Calculated properties

| Crystal | Space group | System | Method | Remark | Specific surface energy [J m-2] |
|---|---|---|---|---|---|
| Cu₃Sn | Pm3̄m, no. 221 | (111) slab, slab thickness = 4.4 Å | rMS-RPBEl | doubtful: it includes the strain energy of another functional's geometry | 0.80 |
| Co₂Al₃ | R3̄m, no. 166 | (101̄1) slab, slab thickness = 9.4 Å | MS-B86bl | doubtful: it includes the strain energy of another functional's geometry | 1.44 |
| RuGeSi | P4/nmm, no. 129 | (001) slab, slab thickness = 10.7 Å | mBEEF | doubtful: it includes the strain energy of another functional's geometry | 1.20 |
| BaPdZnSb₂ | P4/nmm, no. 129 | (110) slab, slab thickness = 7.1 Å | HSE06 hybrid DFT | doubtful: it includes the strain energy of another functional's geometry | 0.62 |
| Cs₂CdAsH | P2₁/m, no. 11 | (100) slab, slab thickness = 21.7 Å | optB88-vdW | doubtful: it includes the strain energy of another functional's geometry | 0.24 |
| RuRh₂ | I4/mmm, no. 139 | (001) slab, slab thickness = 5.7 Å | r2SCAN meta-GGA | - | 2.46 |
| LaRhNiP₂ | P4/nmm, no. 129 | (100) slab, slab thickness = 8.1 Å | r²SCAN+rVV10 | - | 1.40 |
| lutetium polonide (LuPo) | Fm3̄m, no. 225 | (110) slab, slab thickness = 8.7 Å | HSE06 hybrid DFT | doubtful: it includes the strain energy of another functional's geometry | 0.49 |
| Ni₂AlP | P2₁/c, no. 14 | (010) slab, slab thickness = 13.6 Å | DFT (PBEsol) | - | 1.69 |
| AgBi₂F₈ | C2/m, no. 12 | (110) slab, slab thickness = 10.5 Å | GAM | doubtful: it includes the strain energy of another functional's geometry | 0.24 |
| Ag₂HgSnS₃Te | Cm, no. 8 | (010) slab, slab thickness = 4.1 Å | r²SCAN+D3(BJ)-ATM+SOC | doubtful: it includes the strain energy of another functional's geometry | 0.47 |
| SrMgGaGe₂ | I4̄m2, no. 119 | (100) slab, slab thickness = 6.5 Å | r2SCAN meta-GGA | doubtful: it includes the strain energy of another functional's geometry | 0.82 |
| YGaGe | P3m1, no. 156 | (112̄0) slab, slab thickness = 10.3 Å | DFT (PBEsol) | doubtful: the cells may differ in a second way, such as a distortion that only some of them made, so their differences needn't come from the stated change | 0.96 |
| Mg₆In₂N | Fm3̄m, no. 225 | (111) slab, slab thickness = 20.4 Å | optB86b-vdW | doubtful: it includes the strain energy of another functional's geometry | 0.72 |
| K₃BAs₂ | C2/c, no. 15 | (110) slab, slab thickness = 19.0 Å | PET-OMat-S+D3(BJ) (machine-learned potential) | - | 0.35 |
| Fr₂MoOCl₅ | I4mm, no. 107 | (100) slab, slab thickness = 7.3 Å | r2SCAN meta-GGA | - | 0.11 |